DFT results

We ran DFT (r2SCAN) on the (010) facet of LaSnBi [Cmcm] and found that its surface formation energy is 0.9 J m⁻². When the (011) surface of Gd2W2O9 [P21/c] is calculated with DFT (r2SCAN), the surface formation energy is 0.9 J m⁻². We ran r²SCAN+rVV10 on the (02-21) surface of NF3 [R3c] and found that its surface formation energy is 0.1 J m⁻². We ran DFT (r2SCAN) on the (101) surface of BiAsO4 [I41/a] and found that its surface formation energy is 0.6 J m⁻². We ran r²SCAN+rVV10 on the (01-15) facet of lithium metavanadate (LiVO3) [R3c] and found that its surface formation energy is 1.0 J m⁻². We ran DFT (r2SCAN) on the (310) facet of Sr8Zr3TiGe4O24 [Pm-3m] and found that its surface formation energy is 1.5 J m⁻². We ran DFT (r2SCAN) on the (001) facet of LaOSe [I41/acd] and found that its surface formation energy is 0.5 J m⁻². When the (001) surface of Cs2ThNi6P6 [I4/mmm] (no spin) is calculated with DFT (r2SCAN), the surface formation energy is 0.4 J m⁻². When the (211) facet of LiTiZn2 [Fm-3m] is calculated with DFT-PBEsol, the surface formation energy is 1.7 J m⁻². We ran r²SCAN+rVV10 on the (112) surface of LuS2 [P4/nmm] (remark: perhaps lowered by a distortion) and found that its surface formation energy is 0.8 J m⁻². When the (011) facet of TaW2B [Cmcm] is calculated with DFT (r2SCAN), the surface formation energy is 3.5 J m⁻². We ran r²SCAN+rVV10 on the (100) facet of Rb3Cu5Se5 [C2221] and found that its surface formation energy is 0.2 J m⁻². When the (100) facet of Pt2SeS [P-4m2] is calculated with DFT (r2SCAN), the surface formation energy is 0.9 J m⁻². When the (201) facet of bismuth indate (BiInO3) [Pnma] is calculated with DFT (r2SCAN) (remark: may be polar), the surface formation energy is 0.9 J m⁻². We ran DFT (r2SCAN) on the (10-11) facet of barium hafnium sulfide (BaHfS3) [R-3] and found that its surface formation energy is 0.5 J m⁻². When the (0001) facet of FeAl3N4 [P63mc] is calculated with DFT-PBEsol (remark: may be polar), the surface formation energy is 2.0 J m⁻².